DFT results

PW6B95-D3(BJ)//ωB97X-D3(BJ) gives the pre-reaction complex of the gas-phase protonolysis VOCl₃ + HN(CH₃)₂ → VO(N(CH₃)₂)Cl₂ + HCl (singlet) (remark: not checked against measurements) a relative enthalpy ΔH at 298 K (isolated reactants taken as zero) of -76.5 kJ mol⁻¹.
PBE0-D3(BJ)//ωB97X-D3(BJ) gives the reactant complex of the gas-phase abstraction Rh(EtCp)(CO)2 + CH3 → Rh(cyclo[C(CHCH3)CHCHCHCH])(CO)2 + CH4 (doublet) (remark: not checked against measurements) a relative enthalpy ΔH at 298 K (isolated reactants taken as zero) of -5.3 kJ mol⁻¹.
PW6B95-D3(BJ)//ωB97X-D3(BJ) gives an intermediate of the gas-phase ligand exchange ScCp2Cl + AlCl3 → ScCpCl2 + AlCpCl2 (singlet, with both the old and the new bonds) (remark: not checked against measurements) a relative enthalpy ΔH at 298 K (isolated reactants taken as zero) of -76.1 kJ mol⁻¹.
PBE0-D3(BJ)//ωB97X-D3(BJ) predicts that the reactant complex of the gas-phase protolysis Al(CH3CH(CH3)O)(CH3)2 + PH3 → Al(CH3)2(PH2) + CH3CH(CH3)OH (singlet) (remark: not checked against measurements) has a relative enthalpy ΔH at 298 K (isolated reactants taken as zero) of -42.4 kJ mol⁻¹.
ωB97M-V//ωB97X-D3(BJ) gives the entrance-channel complex of the gas-phase Ta(CH₃O)₃Cl₂ + CH₃OH → Ta(CH₃O)₄Cl + HCl protolysis (singlet) (remark: not checked against measurements) a relative enthalpy ΔH at 298 K (isolated reactants taken as zero) of -78.9 kJ mol⁻¹.
PBE0-D3(BJ)//ωB97X-D3(BJ) predicts that the encounter complex of IrH(CO)₄ and SiCl₂ preceding the gas-phase insertion that yields Ir(SiHCl₂)(CO)₄ (singlet) (remark: not checked against measurements) has a relative enthalpy ΔH at 298 K (isolated reactants taken as zero) of -23.1 kJ mol⁻¹.
PW6B95-D3(BJ)//ωB97X-D3(BJ) gives the reactant complex for gas-phase oxidative addition of HI to NiCl₂ to give NiHCl₂I (triplet) (remark: not checked against measurements) a relative enthalpy ΔH at 298 K (isolated reactants taken as zero) of -42.7 kJ mol⁻¹.
PW6B95-D3(BJ)//ωB97X-D3(BJ) gives the gas-phase AlF₃ + BBr₃ ligand-exchange product complex before dissociation into AlBrF₂ and BBr₂F (singlet) (remark: not checked against measurements) a relative enthalpy ΔH at 298 K (isolated reactants taken as zero) of -125.0 kJ mol⁻¹.